Calculated properties

| formula | symmetry | case | theory | E(ε) − E(0) [meV per atom] | uniaxial stress (+ tensile, − compressive) [GPa] |
|---|---|---|---|---|---|
| Sn2CuAg5 | P21/m | +2.4% axial strain in the [001] direction | PET-OMat-S (machine-learned potential) | 0.796 | 0.717 |
| AlInAsSb | Pmm2 | +1.2% axial strain in the [001] direction | PBEsol | 0.622 | 0.602 |